Simulation summary

RPBE gives B20-structured CoSi(001) / TiN(111) (N-terminated) coincidence interface containing interstitial C (one solute per 1.15 nm² of interface, lattice-matched at 6:15 surface cells with a 0° twist, mismatch strain of 1.5% and -2.4% taken up by TiN) (remark: the same calculation in r2SCAN missed its lab check; an idealized interface, with no sites tried inside the TiN; the host has moments that may be an artifact; the interface was relaxed in a higher electronic state) a ΔW_sep per solute atom (Rice-Wang), solute on the TiN fracture surface, negative for embrittlement of 0.09 eV.
RPBE predicts that Cu substituting for Si at the Σ3 (111)[1-10] symmetric tilt grain boundary in fluorite NiSi2 (one solute atom per 0.88 nm²) (remark: not checked against measurements) has a Rice-Wang strengthening energy per solute atom (positive = strengthening, negative = embrittling), solute in its most stable site on either fracture surface of -1.03 eV.